Simulation summary

Calculations on Ag at the Ni position in Y₅NiPb₃ (P6₃/mcm, hexagonal) (1 in 4) with HSE06 yield a near-Fermi-level density of states (DOS, window half-width ≈ 0.4 eV) of 0.533 states/eV per atom. With PBEsol, we obtain for the (010) surface of NaMoO₃F (P2₁/m, monoclinic) (3.7 Å film) an electron affinity χ of 4.24 eV. With HSEsol, we obtain for S substituting for F (2-fold site) in Rb2CrF5 (P4/mmm) (1 in 20) a calculated largest energy gap near the Fermi level of 2.457 eV, a calculated electronic gap between occupied and empty levels of 1.823 eV, a total spin magnetic moment of the cell of 1 Bohr magnetons and a maximum spin magnetic moment on a single atom of 2.525 Bohr magnetons. With PET-OMat-S (machine-learned potential), we obtain for the (010) surface of Ag₂SnSe₃ (Imm2, orthorhombic) (6.3 Å film) a surface energy σ of 0.15 J/m^2. With rVV10, we obtain for Hf₃VS₈ (P2/m, monoclinic) a near-Fermi-level density of states (DOS, window half-width ≈ 0.4 eV) of 0.301 states/eV per atom, a spin polarization near EF of 76.39 % and a maximum spin magnetic moment on a single atom of 1.087 Bohr magnetons. With PBEsol, we obtain for Ge substituting for Si (9-fold site) in Nb5Si3 (Fmmm) (1 in 12) a ΔE_sub of 0.60 eV. With LDA, we obtain for La₂Ir₂Pt₄Zn (C2/m, monoclinic) a near-Fermi-level density of states (DOS, window half-width ≈ 0.4 eV) of 0.806 states/eV per atom. Calculations on ordered MgTe₀.₂₅S₀.₇₅ (Amm2, orthorhombic) with r2SCAN yield a formation energy of -1.44 eV/atom. Calculations on a neutral Ga-on-Al antisite defect (10-fold site) in Ca₂Ga₂Al₅ (P4/mmm, tetragonal) (36-atom cell) with HSE06 yield a near-Fermi-level density of states (DOS, window half-width ≈ 0.4 eV) of 0.272 states/eV per atom. With mBEEF, we obtain for the (100) surface of W2NiP3 (C2/m) (18.2 Å film) a calculated bandgap of 0.00 eV. Calculations on Zn at the Al position in TaW₆Al (P4/mmm, tetragonal) (1 in 4) with PBEsol yield a near-Fermi-level density of states (DOS, window half-width ≈ 0.4 eV) of 0.693 states/eV per atom. With MACE-MPA-0 (machine-learned potential), we obtain for a neutral Hf-on-Sn antisite defect in HfZrSn (Pnma, orthorhombic) (24-atom cell, from the pure elements) a formation energy of 1.37 eV. Calculations on the (0001) surface of CoCu₄ (R3̄m, rhombohedral) (10.3 Å film) with r2SCAN yield an average nearest-neighbour interatomic distance of 2.507 Å, a film thickness measured between the outermost atomic centers of 8.303 Å and a shortest interatomic contact of 2.507 Å. Calculations on the (100) surface of Sr₂As (I4/mmm, tetragonal) (11.9 Å film) with r2SCAN+D4 yield a work function Φ of 2.46 eV. Calculations on a (110) thin film of Y₂PtIn (about 10 Å thick (on the ordered crystal's own axes)) with optB86b-vdW yield a work function Φ of 3.55 eV. With HSE06, we obtain for NaLuSe₂ (R3̄m, rhombohedral) a calculated bandgap of 2.79 eV. Calculations on Sn at the Si position in Ir₂Si (Pnma, orthorhombic) (1 in 8) with r2SCAN yield a lattice parameter a of 5.324 Å, a unit-cell parameter b of 4.017 Å, a lattice parameter c of 7.743 Å, a mean dopant-site bond length (CN = 7) of 2.612 Å and a relative change in mean atomic volume of 2.627 %. With vdW-DF3-opt1, we obtain for AgCuHgGeSe4 (I-4) a calculated electronic gap between occupied and empty levels of 0.000 eV. With HSEsol, we obtain for the (010) surface of ordered Cd₀.₇₅Hg₀.₂₅S₀.₇₅Se₀.₂₅ (Cm, monoclinic) (8.4 Å film) a calculated bandgap of 2.30 eV. With HISS, we obtain for the (110) surface of La3InGe (Fmmm) (11.6 Å film) a calculated bandgap of 0.00 eV. Calculations on a neutral N vacancy in Ti₄Si₂CN (P3̄m1, trigonal) (32-atom cell, from the pure elements) with PET-OMat-S (machine-learned potential) yield a formation energy of 4.10 eV. Calculations on a neutral Mo vacancy in Ta₃Mo₂ (R3̄m, rhombohedral) (35-atom cell) with LDA yield a near-Fermi-level density of states (DOS, window half-width ≈ 0.4 eV) of 0.756 states/eV per atom. With HSE06, we obtain for a neutral O interstitial in CdZn7S7Se (P3m1) (48-atom cell) a calculated largest energy gap near the Fermi level of 1.769 eV and a calculated electronic gap between occupied and empty levels of 1.769 eV. With BEEF-vdW, we obtain for Cr3CN (Cmcm) a near-Fermi-level density of states (DOS, window half-width ≈ 0.4 eV) of 0.922 states/eV per atom.